rev-vdW-DF2 gives atomic H adsorbed on Mo(321) precovered with 13.5 H per nm² (1.11 nm² cell) a shortest H–Mo bond length between adsorbate and surface of 1.90 Å.